Simulation summary

Within MS-B86bl, Ba4Pt2AuZn (P-6m2) is found to have an electronic density of states near the Fermi level (within about 0.2 eV) of 0.702 states/eV per atom.

Within r2SCAN, PtPd2Tl (P4/mmm) (+1.6% biaxial strain in the (001) plane, other dimensions held) is found to have an electronic density of states near the Fermi level (within about 0.2 eV) of 0.804 states/eV per atom, a ⟨vF⟩ of 3.564 10⁵ m/s, a ΔE vs. the undeformed cell of 8.585 meV per atom and a mean in-plane stress (negative in compression) of 4.948 GPa.

Within PBEsol, VRh3 (Pm-3m) is found to have an electronic density of states near the Fermi level (within about 0.2 eV) of 0.588 states/eV per atom, a ⟨vF⟩ of 4.902 10⁵ m/s, a G_Hill of 176.4 GPa, a Young's modulus (Voigt–Reuss–Hill average) of 439.5 GPa, a C11 of 456.7 GPa and a C12 of 203.1 GPa.

La4PSe3 (I4/mmm) (+1.5% biaxial strain in the (001) plane) was studied in HSE06, where its electronic density of states near the Fermi level (within about 0.2 eV) equals 0.399 states/eV per atom.

NbVB6 (Cm) was studied in TPSS, where its electronic density of states near the Fermi level (within about 0.2 eV) equals 0.145 states/eV per atom.

Within rMS-RPBEl, Hf2TaS5Te (P3m1) (+1.6% biaxial strain in the (0001) plane, other dimensions held) is found to have an electronic density of states near the Fermi level (within about 0.2 eV) of 0.371 states/eV per atom.

Within PBEsol, Ce2CuRuSi2 (P-4m2) (-0.75% biaxial strain in the (001) plane) (remark: doubtful) is found to have an electronic density of states near the Fermi level (within about 0.2 eV) of 2.288 states/eV per atom.

elemental iron (Fe) (Fm-3m) was studied in PBEsol, where its electronic density of states near the Fermi level (within about 0.2 eV) equals 1.631 states/eV per atom, its ⟨vF⟩ equals 3.772 10⁵ m/s, its spin polarization near EF equals -8.82 %, its G_Hill equals 188.6 GPa, its Young's modulus (Voigt–Reuss–Hill average) equals 467.8 GPa and its C44 equals 261.6 GPa. Experimentally, Fe (bcc, Im-3m) has a Young's modulus of 200 GPa (average). Experimentally, Fe (α, Im-3m) has a shear modulus of 81.4 GPa.

LiCo2Si (Fm-3m) was studied in r2SCAN, where its electronic density of states near the Fermi level (within about 0.2 eV) equals 0.388 states/eV per atom and its ⟨vF⟩ equals 5.390 10⁵ m/s.

Within WC, ScV2 (P6/mmm) (+1% biaxial strain in the (0001) plane) is found to have an electronic density of states near the Fermi level (within about 0.2 eV) of 1.049 states/eV per atom and a ⟨vF⟩ of 2.666 10⁵ m/s.

Lu3PdNi2 (P4/mmm) was studied in PBEsol, where its electronic density of states near the Fermi level (within about 0.2 eV) equals 0.596 states/eV per atom.

Within LDA, V7Ru (I4/mmm) is found to have an electronic density of states near the Fermi level (within about 0.2 eV) of 1.099 states/eV per atom.